Computed values

1. B<sub>2</sub>H<sub>6</sub> adsorbate on bixbyite Y<sub>2</sub>O<sub>3</sub>(111) bearing 3.1 bridging F per nm² from fluorination, molecularly adsorbed at 0.52 per nm²: r2SCAN+rVV10 (remark: at best metastable, as a reacted form is lower in r2SCAN+rVV10) deformation energy of the surface 0.03 eV, deformation energy of the adsorbate 0.02 eV, interaction energy of the deformed adsorbate and surface -0.58 eV, nonlocal dispersion term of the adsorption energy -0.20 eV